Calculated properties

[WC] Ca2Pb3Bi2O2 in P-4m2 (remark: doubtful: it includes the strain energy of another functional's geometry): formation energy from the elements = -0.95 eV atom⁻¹
[HSE06] half-Heusler SnIrNb (remark: doubtful: it includes the strain energy of another functional's geometry): formation energy from the elements = -0.75 eV atom⁻¹
[r2SCAN] GaIn4PSb4 in R3m: formation energy from the elements = -0.22 eV atom⁻¹
[PBEsol] BiIn2AgI6 in R3: formation energy from the elements = -0.54 eV atom⁻¹
[SCAN] Ga4Ti2Sc in I4/mmm (remark: doubtful: it includes the strain energy of another functional's geometry): formation energy from the elements = -0.63 eV atom⁻¹
[r²SCAN+D3(BJ)] iodine monochloride (ICl) in P21/c: formation energy from the elements = -0.43 eV atom⁻¹ [experimental value: formation enthalpy -8.44 kcal/mol (α, 298 K)]
[MACE-MPA-0 (machine-learned potential)] Zn3HgMg2O6 in P3m1: formation energy from the elements = -1.73 eV atom⁻¹
[r2SCAN] Ta2GaC in R3m: formation energy from the elements = -0.60 eV atom⁻¹
[PET-OMat-S (machine-learned potential)] MoNbHfN3 in P312: formation energy from the elements = -0.97 eV atom⁻¹
[MACE-MPA-0 (machine-learned potential)] RuSi4P4 in P1: formation energy from the elements = -0.32 eV atom⁻¹
[LDA] Al3CuMg3Si2 in P-62m: formation energy from the elements = -0.15 eV atom⁻¹
[RPA@r²SCAN] Al7Ag in Fm-3m: formation energy from the elements = 0.01 eV atom⁻¹
[LDA] CuIrAg4 in I422: formation energy from the elements = 0.41 eV atom⁻¹
[PBEsol] AlIn4PSb4 in R3m: formation energy from the elements = -0.08 eV atom⁻¹
[PBEsol+D3] CdMg2STe2 in C222 (remark: doubtful: it includes the strain energy of another functional's geometry): formation energy from the elements = -0.77 eV atom⁻¹
[r²SCAN+rVV10] TiCu7 in Fm-3m: formation energy from the elements = 0.10 eV atom⁻¹
[LDA] zinc metagermanate (ZnGeO3) in R-3c: formation energy from the elements = -1.78 eV atom⁻¹
[PBEsol] PtPdS2 in I4122: formation energy from the elements = -0.43 eV atom⁻¹
[r2SCAN] CaY3 in Pmm2: formation energy from the elements = 0.10 eV atom⁻¹
[r2SCAN] Au3Na2CsBr6 in C2/m: formation energy from the elements = -1.05 eV atom⁻¹
[LDA] TiSi3O8 in Pmmm: formation energy from the elements = -3.08 eV atom⁻¹
[r2SCAN] Zn2ZrSi in P4/mmm: formation energy from the elements = -0.41 eV atom⁻¹
[r2SCAN] Ca2NaPO in P4/mmm: formation energy from the elements = -1.83 eV atom⁻¹
[optB86b-vdW] Cu2CdSiSTe3 in Cm (remark: doubtful: it includes the strain energy of another functional's geometry): formation energy from the elements = -0.22 eV atom⁻¹
[r2SCAN] CoFeSb in P4/nmm: formation energy from the elements = 0.01 eV atom⁻¹
[AM05] Sc3As2Se in Immm: formation energy from the elements = -1.58 eV atom⁻¹
[RPA@r²SCAN] InZnRh2 in P4/mmm: formation energy from the elements = -0.50 eV atom⁻¹
[r2SCAN] Ga2In2S3Te in Cm (remark: doubtful: it includes the strain energy of another functional's geometry): formation energy from the elements = -0.64 eV atom⁻¹
[HSE06] Cd2CaGeSi in I4mm (remark: doubtful: it includes the strain energy of another functional's geometry): formation energy from the elements = -0.19 eV atom⁻¹
[MACE-MPA-0 (machine-learned potential)] TiZr2HfO8 in Cmm2: formation energy from the elements = -3.44 eV atom⁻¹
[rVV10] Nb2TeSe3 in P3m1: formation energy from the elements = -0.69 eV atom⁻¹
[vdW-DF] HgAg2GeS4 in I-42m: formation energy from the elements = -0.42 eV atom⁻¹